Calculated properties

compound; symmetry; system; theory; remark; result
iridium oxide (100) on top of La3TaO7(001); -; -; r2SCAN+rVV10; this method failed a lab check: work of separation; work of separation 1.91 J/m²
titanium nitride (100) on top of platinum monogermanide (001); -; -; r2SCAN+rVV10; -; "work of separation 1.30 J/m²; shortest distance across 2.00 Å; contact potential -1.87 eV"
BaNb4O6(001) on top of dimolybdenum nitride (001); -; -; r2SCAN+rVV10; -; "work of separation 3.23 J/m²; shortest distance across 2.10 Å; contact potential -0.409 eV"
Pb/W; -; -; DFT (r2SCAN); -; "interface energy 1.84 J/m²; work of separation 2.01 J/m²"
LaTa on top of a-HfSiO4; -; -; DFT (r2SCAN); a learned potential made the glass; "work function of the parted electrode 2.67 eV; unrelaxed work of separation 2.09 J/m²"
scandium oxysulfide (0001) on top of 4H silicon carbide (0001)A; -; -; r2SCAN+rVV10; -; "work of separation 3.94 J/m²; shortest distance across 1.71 Å; interface dipole 0.0354 eV"
PtO2 on GaS; -; -; HSE06 with r2SCAN's spin-orbit shift; -; "calculated lower sheet's gap 3.30 eV; calculated upper sheet's gap 3.43 eV"
cubic zinc sulfide (100) on top of Bi2GeO5(100); -; -; r2SCAN+rVV10; -; "work of separation 1.48 J/m²; shortest distance across 1.98 Å; interface dipole 1.76 eV"
MgNb2O4; Pbcm; partner: Pd(001); r2SCAN+rVV10; -; "work of adhesion to Pd(001) by r2SCAN+rVV10 1.60 J/m²; wetting ratio with Pd(001) by r2SCAN+rVV10 0.38; energy of the interface with Pd(001) by r2SCAN+rVV10 2.22 J/m²"
P-3m1 SnS2(0001) on P-3m1 Ge2Sb2Te5(0001); -; -; r2SCAN+rVV10; -; "work of separation 0.238 J/m²; shortest distance across 3.57 Å; interface dipole 0.581 eV"
P63mc CuI(11-20) on C2/c LuNbO4(010); -; -; r2SCAN+rVV10; -; "work of separation 0.314 J/m²; shortest distance across 2.04 Å; interface dipole 0.196 eV"
P63/mmc Nb2AlC(0001) on I41/a CaZnF4(101); -; -; r2SCAN+rVV10 with HSE06 band edges; this method failed a lab check: a barrier's change between two metals on one substrate; "electron barrier 1.59 eV; hole barrier 6.24 eV"